Simulation summary

With r2SCAN+rVV10, we obtain for Rb2ZnSnSe4 (space group I-42m, No. 121) a convex hull distance ΔE_hull of 0.0 meV/atom, a cohesive energy (E_coh) of 3.21 eV atom⁻¹, a crystal density of 4.86 g cm⁻³ and a formation enthalpy with spin-orbit coupling of -1.009 eV atom⁻¹.
Calculations on C2H6KNO4S2 (space group P2_1/c, No. 14) with r2SCAN+rVV10 yield a modulus of the nitrogen nuclear quadrupole coupling e²Qq/h of 4.19 MHz and a N NQR frequency ν_NQR (highest line) of 3.93 MHz.
Calculations on C15H16BrNO4 (space group P21) with r2SCAN+rVV10 yield a N 2p orbital occupancy per atom of 3.5, an occupied N 2p band centre relative to the VBM of -6.08 eV, a Br 4p orbital occupancy per atom of 5.0 and an occupied Br 4p band centre relative to the VBM of -1.80 eV.
Calculations on SrGeTe3 (space group P21/c) with r2SCAN+rVV10 yield a m*_DOS (electrons) of 0.51 m₀, a N_c at 300 K of 9.2e+18 cm⁻³, a spacing of the two lowest CBs of 0.27 eV, an effective mass of a hole (m*_h) of 0.69 m₀, a valence-band density-of-states effective mass of 1.6 m₀ and a N_V (300 K) of 4.9e+19 cm⁻³.
Calculations on Sc2S3 (space group R-3c, No. 167) with r²SCAN yield a m*_DOS (electrons) of 4.3 m₀, a N_c at 300 K of 2.2e+20 cm⁻³, a spacing of the two lowest CBs of 0.00 eV, an effective mass of a hole (m*_h) of 0.72 m₀, a valence-band density-of-states effective mass of 0.75 m₀ and a N_V (300 K) of 1.6e+19 cm⁻³.
Calculations on CaMnF5 (space group C2/c) with r2SCAN+U shifted to the HSE06 gap yield a direct optical absorption onset E_onset at 1 μm⁻¹ of 4.01 eV, a calculated absorption onset relative to the band gap of 0.16 eV, a direct optical absorption onset E_onset at 10 μm⁻¹ of 6.62 eV, an α_dir(589 nm) of 0.00 per μm and a photovoltaic efficiency limit of a 0.5 μm film from direct optical transitions of 0.0 %.
Calculations on CdIn2NpCl8 (space group P2/m, No. 10) with r2SCAN+U yield a convex hull distance ΔE_hull of 142 meV/atom and a crystal density of 3.73 g cm⁻³.
Calculations on FeP4O11 (space group P2_1/c, No. 14) with r2SCAN+U yield an average partial charge on iron by Bader partitioning of 1.64 e, an average partial charge on phosphorus by Bader partitioning of 3.87 e and an average partial charge on oxygen by Bader partitioning of -1.56 e.